CuNi5Sb2 (R-3m), R-3m configuration, 50% heteroatomic pairs | optPBE-vdW (remark: doubtful: it includes the strain energy of another functional's geometry) | E_form: 0.04 eV per atom
Ni2Pt2W (C2/m) | OFR2 | computed energy band gap: 0.00 eV
CuPd9Fe2 (P4/mmm) | EAM (force field) | lowest ω_opt(Γ) (< 0 if imaginary): 72.81 cm-1
Ni4TiHf2Ge4 (Immm) | PBEsol (remark: without LO-TO splitting) | highest Γ-point phonon frequency: 309 cm-1